With r2SCAN+U, we obtain for In2Ni2O7 (space group #227) an average volume per atom of 10.0 A^3/atom. Calculations on GeSbSe (space group #52) (temperature: 600, bands: hse06, carriers: electrons, doping: 19) with r2SCAN's bands fitted to HSE06's (with spin-orbit coupling) yield an E_CBM − E_VBM of the bands used (HSE06+SOC) of 1.41 eV. With DFT (r2SCAN), we obtain for a Pt3Rb4S5(001) slab (space group #69) a VBM depth below vacuum of 2.64 eV. Calculations on Ti2PoO6 (space group #5) with hybrid DFT (HSE06) yield an average volume per atom of 12.5 A^3/atom. With DFT (r2SCAN), we obtain for TaOBr3 (space group P21/m) a computed energy band gap of 2.92 eV. Calculations on RuNaO2 (space group #12) with SCAN (remark: the magnetic order is undecided) yield a maximum on-site magnetic moment of 0.64 μ_B, a μ0M of 0.27 T and an abs((N_↑ − N_↓)/(N_↑ + N_↓)) at EF of 100 %. Calculations on AlGa3O6 (space group #148) (carriers: electrons) with hybrid DFT (HSE06) yield a min[E_CB2(k) − E_CB1(k)] for k near the CBM (HSE06, up to 5 eV) of 2.55 eV. Calculations on Al2GaTlAs4 (space group #121) with r2SCAN+rVV10 yield an average volume per atom of 24.2 A^3/atom.